Formula; Method; Remark; log10 impurity diffusivity [cm^2/s]
Tl in the Cu matrix at −0.5 GPa and a temperature of 500 °C; PBEsol barriers and modes in the five-frequency model; positive pressure is hydrostatic tension; -13.78